With harmonic transition-state theory on r2SCAN+rVV10//rev-vdW-DF2, we obtain for SiI₃OC(CH₃)(CHC(CH₃)(O))* → acac* + SiI₃* on the Si-terminated NiSi₂(111) surface (acac: acetylacetonate) (remark: the same calculation in rev-vdW-DF2 missed its lab check on barriers; only an estimate, as no saddle converged) a log10 of the site-normalized backward rate constant in s⁻¹ at unit coverages, 300 °C of 2.2 and a reactive sticking coefficient at 300 °C (log10) of 0.0.

With harmonic transition-state theory on RPBE//rev-vdW-DF2, we obtain for I atom transfer from adsorbed SiI₃CH₃ to the Si-terminated (112) surface of tetragonal WSi₂, leaving SiI₂CH₃* a log10 of the site-normalized backward rate constant in s⁻¹ at unit coverages, 300 °C of -3.3 and a reactive sticking coefficient at 300 °C (log10) of -10.0.

With harmonic transition-state theory on rev-vdW-DF2, we obtain for the reaction SiH₃SiH* → SiH₃* + SiH* on Ru/Si-terminated CsCl-type RuSi(110) (remark: this method missed its lab check on barriers) a log10 of the site-normalized backward rate constant in s⁻¹ at unit coverages, 300 °C of 7.8.

Calculations on the reaction Mo((CH3)3CNH)(NH)* + H* → Mo(NH)* + (CH3)3CNH2* on Mo/N-terminated β-Mo2N(001) with harmonic transition-state theory on optB88-vdW//rev-vdW-DF2 (remark: the same calculation in rev-vdW-DF2 missed its lab check on barriers; the program warned about an electronic state; only an estimate, as no saddle converged) yield a log10 of the site-normalized backward rate constant in s⁻¹ at unit coverages, 300 °C of 4.8.

With harmonic transition-state theory on RPBE//rev-vdW-DF2, we obtain for the reaction HCOOH* → CHOH* + O* on Mo(110) precovered with 6.2 O per nm² (1.12 nm² cell) (remark: the barrier may be too high, as the path starts above the reactants' lowest state) a log10 of the site-normalized backward rate constant in s⁻¹ at unit coverages, 300 °C of 3.0.

With harmonic transition-state theory on rev-vdW-DF2, we obtain for the reaction SiCl2* → SiCl* + Cl* on Si-terminated C54-TiSi2(111) precovered with 17.6 Si per nm² (1.36 nm² cell) (remark: this method missed its lab check on clean surfaces' barriers; the surface itself rearranges; the layer rearranges into a lower form than its reference; an adsorbed state may be short-lived; the layer has a lower arrangement that the search missed; the search may have missed a lower arrangement of the layer) a log10 of the site-normalized backward rate constant in s⁻¹ at unit coverages, 300 °C of 6.3.

With harmonic transition-state theory on r2SCAN+rVV10//rev-vdW-DF2, we obtain for the reaction HCOOH* → CHOH* + O* on Ru(0001) precovered with 1.9 (EtCp) per nm² (1.59 nm² cell) (remark: the same calculation in rev-vdW-DF2 missed its lab check on clean surfaces' barriers; an adsorbed state may be short-lived) a log10 of the site-normalized backward rate constant in s⁻¹ at unit coverages, 300 °C of 1.0.

With harmonic transition-state theory on r2SCAN+rVV10//rev-vdW-DF2, we obtain for the reaction Co(CH2CHCH2)(CO)3* → Co(CH2CHCH2)(CO)2* + CO* on Co/Si-terminated CoSi(100) precovered with 3.8 CO per nm² (1.56 nm² surface supercell) (remark: the same calculation in rev-vdW-DF2 missed its lab check on clean surfaces' barriers; the energy of spin polarization is rev-vdW-DF2's; an adsorbed state may be short-lived; the barrier may be too high, as the path starts above the reactants' lowest state; an earlier saddle may be higher; the slab's lower magnetic state isn't used) a log10 of the site-normalized backward rate constant in s⁻¹ at unit coverages, 300 °C of -9.4.

With harmonic transition-state theory on rev-vdW-DF2, we obtain for the reaction SiClI2* → SiI2* + Cl* on Si-terminated NbSi2(10-12) (remark: this method missed its lab check on barriers; the surface itself rearranges) a log10 of the site-normalized backward rate constant in s⁻¹ at unit coverages, 300 °C of 6.3.

With harmonic transition-state theory on optB88-vdW//rev-vdW-DF2, we obtain for the reaction cyclo[CH(SiI2)CHCHCHCH]* → (Cp)* + SiI2* on Si-terminated TiSi(210) (axes b < c < a) (remark: the same calculation in rev-vdW-DF2 missed its lab check on barriers; a bond is so stretched that an adsorbate may be little more than its pieces; close to its periodic image, so may depend on the cell's size; the saddle is mainly another motion than the bond's breaking; further bonds break past the saddle) a log10 of the site-normalized backward rate constant in s⁻¹ at unit coverages, 300 °C of 8.0.

Calculations on Zn(C₂H₅)₂F* → Zn(C₂H₅)F* + C₂H₅* on Ir(111) with harmonic transition-state theory on rev-vdW-DF2 (remark: this method missed its lab check on barriers; no saddle, as the path falls straight to the products; a reactant or product has no intact minimum) yield a log10 of the site-normalized backward rate constant in s⁻¹ at unit coverages, 300 °C of -1.2.

With harmonic transition-state theory on RPBE//rev-vdW-DF2, we obtain for CH₃CH₂OH* → CH₃CH₂O* + H* on Cu(111) a log10 of the site-normalized backward rate constant in s⁻¹ at unit coverages, 300 °C of 4.7 and a reactive sticking coefficient at 300 °C (log10) of -14.9.

Calculations on Si₂Cl₆(ads) → 2 SiCl₃(ads) on CoSi₂(111) with Si termination with harmonic transition-state theory on RPBE//rev-vdW-DF2 (remark: only an estimate, as no saddle converged) yield a log10 of the site-normalized backward rate constant in s⁻¹ at unit coverages, 300 °C of -13.4 and a reactive sticking coefficient at 300 °C (log10) of -25.9.

Calculations on H atom transfer from adsorbed SiHI₃ to the Si-terminated (112) surface of tetragonal MoSi₂, leaving SiI₃* with harmonic transition-state theory on RPBE//rev-vdW-DF2 (remark: further bonds break past the saddle) yield a log10 of the site-normalized backward rate constant in s⁻¹ at unit coverages, 300 °C of -0.4 and a reactive sticking coefficient at 300 °C (log10) of -8.7.

Calculations on the elementary step *H₂O + *O → 2 *OH over Rh(211) with harmonic transition-state theory on rev-vdW-DF2 (remark: this method missed its lab check on barriers; the barrier may be too low, as DFT didn't follow the whole path) yield a log10 of the site-normalized backward rate constant in s⁻¹ at unit coverages, 300 °C of 7.4.

Calculations on the surface step Al(CH₃)₃* + RuCl₂(CO)₃* → Al(CH₃)₃Cl* + RuCl(CO)₃* on the aluminum-terminated (100) face of RuAl with harmonic transition-state theory on optB88-vdW//rev-vdW-DF2 (remark: the same calculation in rev-vdW-DF2 missed its lab check on barriers; an adsorbate has partly split; no saddle, as the path falls straight to the products) yield a log10 of the site-normalized backward rate constant in s⁻¹ at unit coverages, 300 °C of 8.8.

With harmonic transition-state theory on rev-vdW-DF2, we obtain for WI₂* → WI* + I* on W(110) (remark: this method missed its lab check on barriers; a pose with a barely broken bond is lower; a lower minimum than the products' lies just after the saddle; the path may not begin at the reactant's pose) a log10 of the site-normalized backward rate constant in s⁻¹ at unit coverages, 300 °C of 10.8.

With harmonic transition-state theory on r2SCAN+rVV10//rev-vdW-DF2, we obtain for Ta(CH₃)₃(NH₂)Cl₂_ad + H_ad → Ta(CH₃)₂(NH₂)Cl₂_ad + CH₄_ad on TaN(101̄1) (ε phase, N-terminated) (remark: the same calculation in rev-vdW-DF2 missed its lab check on barriers; the barrier may be far too high, as the path may not begin at the reactant's lowest pose; the path may not begin at the reactant's pose) a log10 of the site-normalized backward rate constant in s⁻¹ at unit coverages, 300 °C of -16.3.

With harmonic transition-state theory on rev-vdW-DF2, we obtain for the reaction CH3C(CH3)O* → CH3CCH3* + O* on Al-terminated γ-TiAl(110) (remark: this method missed its lab check on barriers; a lower minimum than the products' lies just after the saddle) a log10 of the site-normalized backward rate constant in s⁻¹ at unit coverages, 300 °C of 3.7.

Calculations on the reaction HCl* + O* → OH* + Cl* on Al-terminated Al₃Ti(110) with harmonic transition-state theory on rev-vdW-DF2 (remark: this method missed its lab check on barriers; no saddle was found on the path) yield a log10 of the site-normalized backward rate constant in s⁻¹ at unit coverages, 300 °C of 9.9.

Calculations on the reaction Ni(CH2CHCH2)(Cp)* + O* → Ni(cyclo[CCHCHCHCH])(CH2CHCH2)* + OH* on Ni(111) with harmonic transition-state theory on rev-vdW-DF2 (remark: this method missed its lab check on barriers) yield a log10 of the site-normalized backward rate constant in s⁻¹ at unit coverages, 300 °C of -8.1.

With harmonic transition-state theory on rev-vdW-DF2, we obtain for Ta(CH₃)Cl₂* → TaCl₂* + CH₃* on Si-terminated TaSi₂(101̄2) (remark: this method missed its lab check on barriers) a log10 of the site-normalized backward rate constant in s⁻¹ at unit coverages, 300 °C of 4.4.

With harmonic transition-state theory on RPBE//rev-vdW-DF2, we obtain for Cl loss from adsorbed cyclo[CH(SiCl₃)CHCHCHCH] to give adsorbed cyclo[CH(SiCl₂)CHCHCHCH] and adsorbed Cl on Sc/Si-terminated ScSi(010) (axes ordered c < a < b) (remark: the program warned about an electronic state) a log10 of the site-normalized backward rate constant in s⁻¹ at unit coverages, 300 °C of -12.0.

Calculations on CH₃N(CH₂)CH₂CH₂N(CH₃)CH₃ loss from surface-bound Ni(CH₃N(CH₂)CH₂CH₂N(CH₃)CH₃), with both fragments remaining adsorbed, on Ni/Si-terminated NiSi(111) with harmonic transition-state theory on r2SCAN+rVV10//rev-vdW-DF2 (remark: the same calculation in rev-vdW-DF2 missed its lab check on barriers; the surface itself rearranges; a lower minimum than the products' lies just after the saddle) yield a log10 of the site-normalized backward rate constant in s⁻¹ at unit coverages, 300 °C of 10.0.